Calculations on Pd3Nb2Se8 [Pbam] (at 3 GPa) with HSE06@PBE yield a calculated energy band gap of 0.81 eV. Calculations on a nanosheet of HfSnSe4 (uniaxial strain εxx = -2%, x ∥ shortest lattice vector) with PBE yield a calculated energy band gap of 0.00 eV. Calculations on Sn3Bi2 [Pn-3m] (in the unit cell of Hg3Bi2) with optB88-vdW yield a calculated energy band gap of 0.00 eV. Calculations on monoclinic AlNbO4 [C2/m] (+1.5% biaxial strain in the (100) plane) with PBE yield a calculated energy band gap of 3.50 eV. Calculations on Ge2Si5 [Cm] (at 3 GPa) with PBEsol yield a calculated energy band gap of 0.39 eV. With TPSS, we obtain for Sr2RuNbO6 [I4/m] a calculated energy band gap of 0.00 eV. Calculations on Ba2SnTiO6 [P4/mmm] with WC yield a calculated energy band gap of 1.90 eV. Calculations on Sr2CuWO6 [I4/m] (ε_[100] = -3%, uniaxial) with PBE yield a calculated energy band gap of 0.00 eV.